Computed values

| Crystal | Case | Theory | Remark | Trap depth Ec − Et (+/-) [eV] |
|---|---|---|---|---|
| F occupying the oxygen site in underdense a-InGaZnO₄ (ρ = 5.53 g cm⁻³) | on O site, pre-defect bond distances 1.90 Å to Ga and 2.25/2.25/2.32 Å to In | HISS | a learned potential made the glass; not checked against measurements; one site in one model; includes a lasting rearrangement of the glass; a lower form of another sort isn't counted | -0.64 |